DFT results

Task: estimate the DFT (r2SCAN) result for V6Ru7 (space group R-3m) (+1.5% uniaxial strain along [0001]).
Answer: average strain perpendicular to the loading direction -0.520 %

Task: estimate the DFT (r2SCAN) result for TaP (space group I41md) (+2% axial strain in the [001] direction).
Answer: average strain perpendicular to the loading direction -0.504 %

Q: What does DFT (r2SCAN) give for pre-perovskite PbTiO3 (space group I4/m) (-2.4% uniaxial strain along [001])?
A: The average strain perpendicular to the loading direction is 1.159 %.

Task: estimate the HSE06+D3 result for C7H5P (space group Pc) (+1% axial strain in the [010] direction) (remark: doubtful: the cell may not be fully relaxed).
Answer: average strain perpendicular to the loading direction -0.240 %

Task: estimate the DFT (PBEsol) result for SnRh2Np2 (space group P4/mbm) (+1% axial strain in the [001] direction).
Answer: average strain perpendicular to the loading direction -0.406 %

Task: estimate the hybrid DFT (HSE06) result for Al2Ga5Sb7 (space group I-4m2) (+2.4% axial strain in the [001] direction).
Answer: average strain perpendicular to the loading direction -0.710 %

Task: estimate the hybrid DFT (HSE06) result for SnCoO3 (space group R-3) (-2% axial strain in the [0001] direction).
Answer: average strain perpendicular to the loading direction 0.449 %

Task: estimate the r2SCAN+D3(BJ) result for In3Te4 (space group R-3m) (-0.8% axial strain in the [1-100] direction).
Answer: average strain perpendicular to the loading direction 0.248 %

Q: What does DFT (r2SCAN) give for Ga2In2AsSb3 (space group R-3m) (-0.75% axial strain in the [0001] direction)?
A: The average strain perpendicular to the loading direction is 0.287 %.

Task: estimate the DFT (r2SCAN) result for SnAu2Sb (space group P4/mmm) (+1.6% axial strain in the [110] direction).
Answer: average strain perpendicular to the loading direction -0.297 %

Q: What does DFT (r2SCAN) give for CuCo3TiTa (space group R3m) (+2.4% axial strain in the [0001] direction)?
A: The average strain perpendicular to the loading direction is -0.633 %.

Task: estimate the DFT (r2SCAN) result for Al2Ga3N4P (space group R3m) (-1.2% axial strain in the [0001] direction).
Answer: average strain perpendicular to the loading direction 0.275 %

Task: estimate the DFT (r2SCAN) result for ordered Sc0.5In0.5N (space group P3m1) (-2.4% axial strain in the [0001] direction).
Answer: average strain perpendicular to the loading direction 0.786 %

Task: estimate the hybrid DFT (HSE06) result for InSiO3 (space group P-31m) (-3% axial strain in the [1-100] direction).
Answer: average strain perpendicular to the loading direction 0.925 %

Q: What does DFT (r2SCAN) give for Al3Ti4 (space group P6/mmm) (-1% axial strain in the [11-20] direction)?
A: The average strain perpendicular to the loading direction is 0.175 %.

Task: estimate the hybrid DFT (HSE06) result for Al2Ga2PAs3 (space group P3m1) (-1% axial strain in the [0001] direction).
Answer: average strain perpendicular to the loading direction 0.179 %

Q: What does HSE06+D3 give for SnHf4S3Se7 (space group P3m1) (+1.6% axial strain in the [1-100] direction)?
A: The average strain perpendicular to the loading direction is -0.283 %.

Task: estimate the hybrid DFT (HSE06) result for delafossite AlAgO2 (space group R-3m) (-2.4% axial strain in the [1-100] direction).
Answer: average strain perpendicular to the loading direction 0.464 %

Q: What does hybrid DFT (HSE06) give for NiKO6I (space group P312) (-1.2% axial strain in the [0001] direction)?
A: The average strain perpendicular to the loading direction is 0.087 %.

Task: estimate the DFT (r2SCAN) result for Al3Sc9O2 (space group P-3m1) (-1.2% axial strain in the [11-20] direction).
Answer: average strain perpendicular to the loading direction 0.287 %

Task: estimate the DFT (r2SCAN) result for La2Au6Al (space group P-3m1) (+1.6% uniaxial strain along [0001]).
Answer: average strain perpendicular to the loading direction -0.716 %